DFT results

At the r2SCAN+U shifted to the HSE06 gap level, LuFeTeO₆ in P3̄1c shows a refractive index at 589 nm (E ⊥ c) of 2.05 and a c-axis refractive index at 589 nm of 1.96.
At the r2SCAN+U shifted to the HSE06 gap level, strontium manganese hafnium oxide (Sr₂MnHfO₆) in P4/mmm shows a refractive index at 589 nm (E ⊥ c) of 2.95 and a c-axis refractive index at 589 nm of 2.33.